hexagonal cobalt (Co) (P6$_3$/mmc), (3-1-20) face, vicinal, unreconstructed, terrace plane: (10-10), terrace termination: short d$_{12}$, edge termination: 2nd lowest PBEsol energy, min. CN: 5 (Co) by GGA-PBEsol (remark: not checked against measurements) → work function 4.35 eV [experimental value: Co (hcp, P63/mmc): work function 5 eV]
one layer of pseudomorphic Ru on Pt(111) by RPBE (remark: the added element's arrangement is assumed) → work function 5.05 eV
TiN (Fm-3m), (221) surface, unreconstructed, vicinal to Ti-ended (111), lowest-energy edge termination in PBEsol at midway chemical potentials, whose least coordinated atom is Ti with 3 neighbours, with 0.67 more N atoms per period than the crystal and its terraces would have by LDA on rescaled PBEsol geometries (remark: not checked against measurements) → work function 4.29 eV [experimental value: TiN (Fm-3m): work function 4.5 eV (approximate value)]
BP (F-43m), (111) surface, 18.3 Å slab, cut between atomic planes 1.96 Å apart, with B outermost on one side and P on the other, reconstructed in a cell of 3.21 × 5.55 Å by r²SCAN (remark: may depend on the slab's thickness) → work function (on the side cut with B outermost) 5.20 eV, work function (on the side cut with P outermost) 5.47 eV
Ti (P63/mmc), (1 1 -2 11) surface, unreconstructed, vicinal to (0001) by r²SCAN+rVV10 on rescaled PBEsol geometries (remark: not checked against measurements; run without spin, though a magnetic state lies lower) → work function 3.91 eV
cubic molybdenum (Mo) (Im-3m), (100) cleavage through a layer of substitutional Sc on Mo sites, Sc at the cleaved surface after relaxation, Sc areal density 2.52 nm⁻², i.e. 1 per 4 in-plane primitive cells, uncharged cell, interlayer spacing 1.58 Å at the cut by r²SCAN (remark: r2SCAN probably overstates the clean faces' magnetism) → work function (of the face with Sc) 3.58 eV
cubic hafnium monocarbide (HfC) (Fm-3m), (110) face, bulk cleaved between atomic layers separated by 1.64 Å, 16.4 Å slab with Hf and C in each outermost layer, after relaxation in the 1×1 in-plane cell by r²SCAN → work function 3.62 eV [experimental value: HfC (Fm-3m): work function 3.4 eV]
Al(111) with Pb in a quarter of its top layer by GGA-PBEsol (remark: the added element's arrangement is assumed) → work function 3.85 eV
cubic rhodium metal (Rh) (Fm-3m), (111) cleavage through a layer of substitutional Te on Rh sites, Te at the cleaved surface after relaxation, Te areal density 4.0 nm⁻², i.e. 1 per 4 in-plane primitive cells, uncharged cell, interlayer spacing 2.19 Å at the cut by r²SCAN → work function (of the face with Te) 4.73 eV
graphene under 1.5% of biaxial tension by GGA-PBEsol → work function 4.44 eV
hexagonal tantalum mononitride (TaN) (P-6m2), (10-11) face, WC-type, 17.2 Å thick slab, relaxed (1×1) surface cell, cleaved between atomic layers 1.59 Å apart, one face Ta-terminated and the other N-terminated by r²SCAN (remark: r2SCAN probably overstates the clean faces' magnetism) → work function (on the side cut with Ta outermost) 3.46 eV, work function (on the side cut with N outermost) 3.59 eV
cubic iridium (Ir) (Fm-3m), (111) cleavage through a layer of substitutional Ta on Ir sites, Ta at the cleaved surface after relaxation, Ta areal density 3.91 nm⁻², i.e. 1 per 4 in-plane primitive cells, uncharged cell, interlayer spacing 2.22 Å at the cut by r²SCAN → work function (of the face with Ta) 5.32 eV
cobalt disilicide (CoSi$_2$), (597) face, CaF₂ structure, non-reconstructed, cut off-axis from (111), complete Si–Co–Si sandwich atop each terrace, step-edge termination with the third lowest PBEsol energy midway between the Si-rich and Co-rich limits, fewest neighbors on Co (4), 1 fewer Si per edge repeat than bulk and terraces account for by r²SCAN+rVV10 on rescaled PBEsol geometries (remark: not checked against measurements) → work function 4.92 eV